Compound; System; Theory; Result
gaseous WCl5(OtBu)⁻; doublet, anion of: (tert-butoxo)pentachlorotungsten; ωB97X-D3(BJ); "Hirshfeld charge on the W atom 0.50 e; least positive Hirshfeld charge on one Cl atom -0.29 e; most positive Hirshfeld charge on one Cl atom -0.24 e; Hirshfeld charge on the tert-butoxo ligand -0.10 e; Hirshfeld spin population on the W atom 0.78; lowest Hirshfeld spin population on one Cl atom 0.00"
gaseous W(CO)5(NMe3); name: pentacarbonyl(trimethylamine)tungsten; ωB97X-D3(BJ); "Hirshfeld charge on the W atom 0.03 e; least positive Hirshfeld charge on one carbonyl ligand -0.12 e; most positive Hirshfeld charge on one carbonyl ligand -0.04 e; Hirshfeld charge on the trimethylamine ligand 0.25 e"